Calculated properties

crystal & system & functional & remark & infrared intensity per cell, sum of the two in-plane polarizations [km/mol] \\
\hline
amorphous Si$_3$N$_4$ at surface coverages of 4.3 nm⁻² for NH$_2$ and 4.3 nm⁻² for NH & band of the scissor of NH2 bonded to Si (5 modes per cell), cell area 1.2 nm² & DFT (PBEsol) & not checked against measurements; one small patch, and a learned potential made the glass; rough, from few k-points & 110 \\